Calculated properties

gas-phase ion-pair formation e⁻ + HfF4(PMe3) → HfF3(PMe3)⁺ + F⁻ + e⁻ / ωB97M-V//ωB97X-D3(BJ) (remark: not checked against measurements) / thermodynamic energy threshold E_thr at 0 K: 8.93 eV
dissociative electron ionisation of isolated Rh(C2H4)2 (products: Rh(C2H4), C2H4⁺, 2 e⁻) / PBE0-D3(BJ)//ωB97X-D3(BJ) (remark: not checked against measurements) / thermodynamic energy threshold E_thr at 0 K: 11.73 eV
gas-phase dissociative electron attachment e⁻ + BH(NMe2)2 → BH(NMe2) + NMe2⁻ / r²SCAN-D4//ωB97X-D3(BJ) (remark: not checked against measurements) / thermodynamic energy threshold E_thr at 0 K: 4.02 eV
electron-attachment-induced fragmentation of vapor-phase SnClBr into SnCl⁻ and neutral Br / B2GP-PLYP-D3(BJ)//ωB97X-D3(BJ) (remark: not checked against measurements) / thermodynamic energy threshold E_thr at 0 K: 2.09 eV
gas-phase dissociative electron attachment e⁻ + Ta(NEt)F3 → Ta(NEt)F2⁻ + F / B2GP-PLYP-D3(BJ)//ωB97X-D3(BJ) (remark: not checked against measurements) / thermodynamic energy threshold E_thr at 0 K: 5.13 eV
gas-phase dissociative electron attachment e⁻ + Si(CH2Ph)Cl3 → Si(CH2Ph)Cl2⁻ + Cl / ωB97M-V//ωB97X-D3(BJ) (remark: not checked against measurements) / thermodynamic energy threshold E_thr at 0 K: 2.34 eV
electron-attachment-induced fragmentation of vapor-phase SnH(OH)2 into Sn(OH)2⁻ and neutral H / r²SCAN-D4//ωB97X-D3(BJ) (remark: not checked against measurements) / thermodynamic energy threshold E_thr at 0 K: 0.41 eV
e + GeH3(OH) → H + GeH2(OH)+ + 2e (dissociative ionization, gas phase) / PBE0-D3(BJ)//ωB97X-D3(BJ) (remark: not checked against measurements) / thermodynamic energy threshold E_thr at 0 K: 10.93 eV